Computed values

CdHgBe2S4 (space group P3m1, trigonal) was studied in MACE-MPA-0 (machine-learned potential), where its bulk modulus equals 62 GPa.